DFT results

Crystal & Space group & Method & Remark & Calculated bandgap energy [eV] \\
\hline
ZnSnN$_2$ & #166 & DD-RSH-CAM & - & 1.94 \\
SrCuCl$_4$ & #140 & DFT-HSE06 & not the ground state & 2.39 \\